Crystal, Space group, System, Functional, Remark, Result
Mn2ZnS3, C2/c, -, optB88-vdW, not the ground state; doubtful: it includes the strain energy of another functional's geometry, energy of formation -0.59 eV per atom
BaLaInO4 (barium lanthanum indate), I4mm, -, DFT-PBEsol, -, energy of formation -2.62 eV per atom
Ge3Si5, P-43m, at 0.5 gigapascals, DFT-PBEsol, -, lattice constant a 5.501 Å; density 3.574 g/cm³; mean distance to the nearest neighbour 2.370 Å; shortest distance from Si to its first shell of neighbours 2.358 Å; longest distance from Si to its first shell of neighbours 2.390 Å; change in volume -0.570 %
IrMn, P4/mmm, +3% uniaxial strain parallel to [110], DFT-PBE, doubtful, largest spin moment on one atom 1.252 μB
As4Ga3In, Amm2, -, SevenNet-0 (machine-learned potential), -, energy of formation -0.30 eV per atom
MnTe (manganese monotelluride), P63/mmc, "+2% strain along the [11-20] axis, no transverse cell relaxation", DFT-PBEsol, not the ground state, net moment 1.89 μB per atom
MgNiZn, Imma, -, SevenNet-l3i5 (machine-learned potential), -, energy of formation -0.30 eV per atom
AlAsPTl, Pmm2, -, DFT-PBE, -, energy of formation -0.17 eV per atom